{"compound": "Zr8Au", "space_group": "I4/mmm, tetragonal", "method": "mBEEF", "remark": "doubtful: it includes the strain energy of another functional's geometry", "heat of formation [eV atom⁻¹]": -0.12}